{"compound": "rhombohedral GeMgN2", "space_group": "No. 166", "method": "PBEsol", "harmonic average of the effective mass of holes over crystal directions [m_e]": 0.674, "modulus of rigidity (Hill average) [GPa]": 152.9, "aggregate Young's modulus Y (VRH) [GPa]": 365.2, "elastic stiffness constant C11 [GPa]": 456.4, "elastic stiffness constant C12 [GPa]": 114.9}
{"compound": "monoclinic InN6Sc4Y", "space_group": "No. 8", "system": "-3% uniaxial strain along [010]", "method": "PBEsol", "harmonic average of the effective mass of holes over crystal directions [m_e]": 0.399, "E_strained − E_unstrained [meV atom⁻¹]": 11.79, "longitudinal stress in uniaxial tension (+) or compression (−) [GPa]": -10.80}
{"compound": "monoclinic O8Si3Sn", "space_group": "No. 5", "method": "PBE", "remark": "doubtful", "harmonic average of the effective mass of holes over crystal directions [m_e]": 4.828}
{"compound": "trigonal Al3AsPSb", "space_group": "No. 156", "method": "PBEsol", "harmonic average of the effective mass of holes over crystal directions [m_e]": 0.246, "modulus of rigidity (Hill average) [GPa]": 36.39, "aggregate Young's modulus Y (VRH) [GPa]": 92.60, "elastic stiffness constant C11 [GPa]": 122.3, "elastic stiffness constant C12 [GPa]": 42.44}
{"compound": "F2HfP2Zr", "system": "nanosheet", "method": "PBEsol", "remark": "doubtful", "harmonic average of the effective mass of holes over crystal directions [m_e]": 0.544}
{"compound": "Ag2CO3", "space_group": "P21/m", "method": "rSCAN", "remark": "doubtful", "harmonic average of the effective mass of holes over crystal directions [m_e]": 1.146}
{"compound": "tetragonal Br4K2Pt", "space_group": "No. 123", "method": "PBEsol", "remark": "doubtful", "harmonic average of the effective mass of holes over crystal directions [m_e]": 3.349}
{"compound": "orthorhombic BaCl2", "space_group": "No. 62", "system": "on the lattice of BaBr2", "method": "PBE", "harmonic average of the effective mass of holes over crystal directions [m_e]": 2.271}
{"compound": "ZrSi3O8", "space_group": "C2", "method": "PBE", "remark": "doubtful", "harmonic average of the effective mass of holes over crystal directions [m_e]": 3.849}
{"compound": "rhombohedral Ni3O6W", "space_group": "No. 146", "method": "PBEsol", "harmonic average of the effective mass of holes over crystal directions [m_e]": 1.977, "max. atomic spin moment m_s [Bohr magnetons]": 1.424}
{"compound": "trigonal Al2LuO6Y", "space_group": "No. 164", "system": "+1.2% uniaxial strain along [0001]", "method": "SCAN", "harmonic average of the effective mass of holes over crystal directions [m_e]": 1.292, "E_strained − E_unstrained [meV atom⁻¹]": 0.850, "longitudinal stress in uniaxial tension (+) or compression (−) [GPa]": 2.119}
{"compound": "BiSb3Se2Te4", "system": "nanosheet", "method": "PBE", "remark": "doubtful", "harmonic average of the effective mass of holes over crystal directions [m_e]": 0.839}
{"compound": "monoclinic AlGaIn4P6", "space_group": "No. 8", "system": "-3% uniaxial strain along [100]", "method": "rVV10", "harmonic average of the effective mass of holes over crystal directions [m_e]": 0.209}
{"compound": "γ-N4Si3", "system": "-0.8% biaxial strain in the (110) plane", "method": "GFN1-xTB (tight binding)", "harmonic average of the effective mass of holes over crystal directions [m_e]": 0.900, "E_strained − E_unstrained [meV atom⁻¹]": 2.063, "⟨σ_∥⟩ (tension positive) [GPa]": -4.639}
{"compound": "monoclinic BiFeO6Sc2", "space_group": "No. 8", "method": "LAK", "remark": "doubtful", "harmonic average of the effective mass of holes over crystal directions [m_e]": 1.388}
{"compound": "hexagonal MoSeTe", "space_group": "No. 187", "system": "+1.5% biaxial strain in the (0001) plane, other dimensions held", "method": "LDA", "harmonic average of the effective mass of holes over crystal directions [m_e]": 0.929}
{"compound": "rhombohedral B2CaO6Pt", "space_group": "No. 148", "system": "+1.5% biaxial strain in the (10-10) plane, other dimensions held", "method": "PW91", "remark": "doubtful", "harmonic average of the effective mass of holes over crystal directions [m_e]": 2.206}
{"compound": "orthorhombic Mo3S8W", "space_group": "No. 44", "system": "+1.6% biaxial strain in the (010) plane, other dimensions held", "method": "vdW-DF-cx", "harmonic average of the effective mass of holes over crystal directions [m_e]": 0.642}
{"compound": "orthorhombic O2Si", "space_group": "No. 70", "method": "r2SCAN", "harmonic average of the effective mass of holes over crystal directions [m_e]": 2.392}
{"compound": "rhombohedral GeSSnTe", "space_group": "No. 160", "system": "+3.38% shear strain between [1-100] and [0001]", "method": "SCAN", "harmonic average of the effective mass of holes over crystal directions [m_e]": 0.105}
{"compound": "cubic CsI3Pb", "space_group": "No. 221", "method": "PBE", "harmonic average of the effective mass of holes over crystal directions [m_e]": 0.153}
{"compound": "monoclinic Al2GaInN4", "space_group": "No. 8", "system": "+2% biaxial strain in the (001) plane, other dimensions held", "method": "PBEsol", "harmonic average of the effective mass of holes over crystal directions [m_e]": 0.504, "E_strained − E_unstrained [meV atom⁻¹]": 11.45, "⟨σ_∥⟩ (tension positive) [GPa]": 7.590}
{"compound": "trigonal BGaN3Sc", "space_group": "No. 156", "system": "on the lattice of GaAlBN3", "method": "PBE", "harmonic average of the effective mass of holes over crystal directions [m_e]": 0.833}
{"compound": "rock salt SSr", "space_group": "No. 225", "system": "+1% uniaxial strain along [001]", "method": "WC", "harmonic average of the effective mass of holes over crystal directions [m_e]": 0.495, "E_strained − E_unstrained [meV atom⁻¹]": 1.022, "longitudinal stress in uniaxial tension (+) or compression (−) [GPa]": 1.182}